First-principles data

crystal; space group; system; theory; result
Co3WN4; Pmn21; -; r²SCAN; computed minimum direct band gap 0.37 eV
Be2GeSiAs4; P2221; -; r²SCAN+rVV10; "G-modulus 61 GPa; Young's modulus (Y) 147 GPa"
Ca2SiSe4; Fd-3m; -; r²SCAN; average volume per atom 26 Å³ per atom
CuCd2InS4; I-42m; -; r²SCAN, under hydrostatic pressure; bulk modulus from hydrostatic compression 66 GPa
HgCdBe3Se5; P21; -; DD-r²SCANH with spin-orbit coupling; lowest direct band-to-band transition energy minus band gap in DD-r2SCANH 0.00 eV
titanium(IV) nitride; Pm-3m; -; r²SCAN; "G-modulus 158 GPa; Young's modulus (Y) 396 GPa"
Co2NiGe7; I4/mmm; -; r²SCAN; average volume per atom 15 Å³ per atom
Ba2Ag5Ga3; P-4m2; (112) surface; r²SCAN; "r2SCAN-calculated adsorption energy E_ads for COOH -1.58 eV; r2SCAN-calculated adsorption energy E_ads for HCOO -2.57 eV; r2SCAN adsorption energy difference (COOH minus HCOO) 0.99 eV"